DFT results

Task: estimate the r2SCAN result for AgTeSe2 (space group I4/mmm).
Answer: first-neighbor distance r(Ag–Te) 2.82 angstrom and nearest-neighbour Se–Se distance 2.82 angstrom

Q: What does r2SCAN give for Y4IrGa12 (space group Im-3m)?
A: The first-neighbor distance r(Ir–Ga) is 2.51 angstrom, the nearest-neighbour Ga–Ga distance is 2.77 angstrom and the first-neighbor distance r(Y–Ga) is 3.03 angstrom.

Q: What does r2SCAN give for CaAlSi2 (space group Pnma)?
A: The nearest-neighbour Si–Si distance is 2.33 angstrom, the first-neighbor distance r(Al–Si) is 2.49 angstrom and the first-neighbor distance r(Ca–Si) is 3.00 angstrom.

Q: What does r2SCAN+rVV10 give for K3NaU3S8 (space group R-3m)?
A: The first-neighbor distance r(U–S) is 2.69 angstrom, the first-neighbor distance r(Na–S) is 2.87 angstrom and the first-neighbor distance r(K–S) is 3.15 angstrom.

Task: estimate the r2SCAN result for KHoCr2O8 (space group P-3m1).
Answer: first-neighbor distance r(Cr–O) 1.59 angstrom, first-neighbor distance r(Ho–O) 2.22 angstrom and first-neighbor distance r(K–O) 2.88 angstrom

Q: What does r2SCAN give for LiBaPd2Ge2 (space group P-3m1)?
A: The first-neighbor distance r(Pd–Ge) is 2.47 angstrom, the first-neighbor distance r(Li–Pd) is 2.68 angstrom and the first-neighbor distance r(Ba–Ge) is 3.41 angstrom.

Q: What does r2SCAN+U+rVV10 give for Cs2Co(CO3)2 (space group C2/m)?
A: The first-neighbor distance r(C–O) is 1.28 angstrom, the first-neighbor distance r(Co–O) is 2.08 angstrom and the first-neighbor distance r(Cs–O) is 2.92 angstrom.

Q: What does r2SCAN give for Ba3Al2Ge2 (space group C2/m)?
A: The first-neighbor distance r(Al–Ge) is 2.56 angstrom, the first-neighbor distance r(Ba–Ge) is 3.35 angstrom and the first-neighbor distance r(Ba–Al) is 3.49 angstrom.

Task: estimate the r2SCAN result for Co2CrSi (space group Fm-3m).
Answer: first-neighbor distance r(Co–Cr) 2.42 angstrom and first-neighbor distance r(Co–Si) 2.42 angstrom

Task: estimate the r2SCAN+rVV10 result for AlTeBr (space group C2/m).
Answer: first-neighbor distance r(Al–Br) 2.27 angstrom and first-neighbor distance r(Al–Te) 2.65 angstrom

Q: What does r2SCAN+rVV10 give for Cs2TlRuI6 (space group R-3)?
A: The first-neighbor distance r(Ru–I) is 2.72 angstrom, the first-neighbor distance r(Tl–I) is 3.24 angstrom and the first-neighbor distance r(Cs–I) is 4.01 angstrom.

Q: What does r2SCAN give for MgSc2HfS6 (space group R3)?
A: The first-neighbor distance r(Hf–S) is 2.51 angstrom, the first-neighbor distance r(Mg–S) is 2.54 angstrom and the first-neighbor distance r(Sc–S) is 2.55 angstrom.

Task: estimate the r2SCAN result for SrMnGe3 (space group P63/mmc).
Answer: first-neighbor distance r(Mn–Ge) 2.57 angstrom and first-neighbor distance r(Sr–Ge) 3.12 angstrom

Q: What does r2SCAN give for La2AgCuO2Te2 (space group P-4m2)?
A: The first-neighbor distance r(La–O) is 2.41 angstrom, the first-neighbor distance r(Ag–Te) is 2.78 angstrom and the first-neighbor distance r(Cu–Te) is 2.78 angstrom.

Q: What does r2SCAN give for NiIr3Zn4 (space group I4/mmm)?
A: The first-neighbor distance r(Ir–Zn) is 2.56 angstrom and the first-neighbor distance r(Ni–Zn) is 2.56 angstrom.

Task: estimate the r2SCAN result for VFe2Pd8 (space group C2/m).
Answer: first-neighbor distance r(Fe–Pd) 2.61 angstrom and first-neighbor distance r(V–Pd) 2.67 angstrom